Computed values

At the GGA-PBEsol level, GaYN2 (space group P-4m2, #115) shows a lattice constant a of 3.457 Å, a lattice constant c of 4.833 Å, a density of 5.367 g/cm³ and a mean distance to the nearest neighbour of 2.064 Å. According to GGA-PBEsol, Li3Mn2La (space group P6/mmm, #191) has a lattice constant a of 5.170 Å, a lattice constant c of 4.869 Å, a density of 3.971 g/cm³, a mean distance to the nearest neighbour of 2.742 Å, a shortest distance from La to its first shell of neighbours of 2.985 Å and a longest distance from La to its first shell of neighbours of 2.985 Å. At the GGA-PBEsol level, AlSc3N4 (space group P-43m, #215) shows a lattice constant a of 4.733 Å, a density of 3.412 g/cm³ and a mean distance to the nearest neighbour of 1.997 Å. At the r²SCAN level, Zr2Hf3O10 (space group I4/mmm, #139) (under biaxial strain of -1.5% in the (001) plane) shows a lattice constant a of 3.522 Å, a lattice constant c of 25.43 Å, a density of 9.244 g/cm³, a mean distance to the nearest neighbour of 2.168 Å, a shortest distance from Hf to its first shell of neighbours of 2.165 Å and a longest distance from Hf to its first shell of neighbours of 2.167 Å. At the GGA-PBEsol level, GeSiC2 (space group Pmm2) shows a lattice constant a of 2.558 Å, a lattice constant b of 3.437 Å, a lattice constant c of 5.264 Å, a density of 4.475 g/cm³ and a mean distance to the nearest neighbour of 1.774 Å. According to DFT-LDA, MnCaSO2 (space group P4/mmm, #123) (4 GPa) has a lattice constant a of 3.680 Å, a lattice constant c of 4.568 Å, a density of 4.270 g/cm³, a mean distance to the nearest neighbour of 2.081 Å, a shortest distance from Mn to its first shell of neighbours of 1.840 Å and a longest distance from Mn to its first shell of neighbours of 1.840 Å. At the GGA-PBE level, NbSi4C5 (space group I-4m2) (-0.5% uniaxial strain along [001]) shows a lattice constant a of 3.142 Å, a lattice constant c of 22.77 Å, a density of 3.920 g/cm³, a mean distance to the nearest neighbour of 1.922 Å, a shortest distance from Nb to its first shell of neighbours of 2.082 Å and a longest distance from Nb to its first shell of neighbours of 2.082 Å. According to GGA-PBEsol, NiPdSi2 (space group P4mm, #99) (4.5 GPa) has a lattice constant a of 3.190 Å, a lattice constant c of 4.872 Å, a density of 7.411 g/cm³, a mean distance to the nearest neighbour of 2.348 Å, a shortest distance from Ni to its first shell of neighbours of 2.297 Å and a longest distance from Ni to its first shell of neighbours of 2.756 Å. At the GGA-PBEsol level, Ti4ScHf3Si8 (space group Pm, #6) (under biaxial strain of +1.6% in the (001) plane) shows a lattice constant a of 6.825 Å, a lattice constant b of 3.728 Å, a lattice constant c of 10.11 Å, a density of 6.437 g/cm³, a mean distance to the nearest neighbour of 2.529 Å and a shortest distance from Hf to its first shell of neighbours of 2.660 Å. At the GGA-PBE level, Mn2AlO4 (space group Imma) (+1.5% biaxial strain in the (001) plane) shows a lattice constant a of 6.162 Å, a lattice constant b of 6.162 Å, a lattice constant c of 7.953 Å, a density of 4.418 g/cm³, a mean distance to the nearest neighbour of 1.869 Å and a shortest distance from Mn to its first shell of neighbours of 1.986 Å. According to GGA-PBE, Mn3Sm4Sb8 (space group I-42m, #121) has a lattice constant a of 6.148 Å and a lattice constant c of 20.60 Å. According to GGA-PBEsol, AlBN2 (space group P3m1, #156) (ε_[0001] = -1.2%, uniaxial) has a lattice constant a of 2.858 Å, a lattice constant c of 4.613 Å, a density of 3.348 g/cm³, a mean distance to the nearest neighbour of 1.636 Å, a shortest distance from B to its first shell of neighbours of 1.508 Å and a longest distance from B to its first shell of neighbours of 1.508 Å. According to GGA-PBEsol, Ti2NbHfSi4 (space group Pmmm, #47) (under biaxial strain of +1% in the (001) plane) has a lattice constant a of 3.654 Å, a lattice constant b of 4.488 Å, a lattice constant c of 7.492 Å, a density of 6.480 g/cm³, a mean distance to the nearest neighbour of 2.590 Å and a shortest distance from Si to its first shell of neighbours of 2.555 Å. According to GGA-PBE, chalcopyrite AlAgTe2 has a lattice constant a of 6.409 Å, a lattice constant c of 12.24 Å, a density of 5.152 g/cm³, a mean distance to the nearest neighbour of 2.699 Å, a shortest distance from Te to its first shell of neighbours of 2.661 Å and a longest distance from Te to its first shell of neighbours of 2.812 Å. When AlAgTe2 (I-42d) is measured, a = 6.309, c = 11.85 Å (chalcopyrite, 298 K). According to GGA-PBEsol, Al2CuRh (space group C2/m, #12) has a lattice constant a of 8.219 Å, a lattice constant b of 2.853 Å, a lattice constant c of 4.710 Å, a density of 6.785 g/cm³, a mean distance to the nearest neighbour of 2.558 Å and a β of the conventional cell of 102.3 °. According to GGA-PBE, HfZr (space group R-3m) has a lattice constant a of 3.187 Å, a lattice constant c of 15.62 Å, a density of 9.776 g/cm³, a mean distance to the nearest neighbour of 3.187 Å and a shortest distance from Zr to another atom of 3.187 Å.